oxygen vacancy (V_O) in low-density amorphous InGaZnO4 (ρ = 4.75 g/cm³), number of atoms: 168, sample index: 1, Fermi level: CBM, reference: ½O2 | HSE06 (relaxed in HSE06) (remark: a learned potential made the glass; not checked against measurements) | lowest defect formation energy over all sites, charge state +2: 2.93 eV | lowest defect formation energy over all sites, charge state 0: 2.33 eV
amorphous SiO2 with 4.1 OH/nm², reaction O-H* + MoCl5 → O-MoCl4* + HCl at a full inhibitor layer of (dimethylamino)trimethylsilane (bound by SiMe3(NMe2) + H* → SiC3H9* + C2H7N; 2.8 per nm²), A = 1.45 nm² per cell | optB88-vdW//r2SCAN+rVV10 (remark: not checked against measurements; one patch of a glass that a learned potential made; the separated products may be too high; the slab has a lower form) | ΔEr for non-interacting reactants going to non-interacting products: 0.49 eV